- non-crystalline Al0.4Ta0.37Zr0.18Si0.05O1.98: r2SCAN+rVV10 (remark: a learned potential made the glass; this method failed its lab check; its conductivities tend to be low) harmonic (Allen-Feldman) thermal conductivity at 600 K 0.990 W/(m·K)
- non-crystalline silicon aluminum hafnium oxynitride (Al/(Si+Al+Hf) = 0.31, Hf/(Si+Al+Hf) = 0.29, N/(N+O) = 0.5): r2SCAN+rVV10 (remark: a learned potential made the glass; this method failed its lab check; its conductivities tend to be low) harmonic (Allen-Feldman) thermal conductivity at 600 K 1.06 W/(m·K)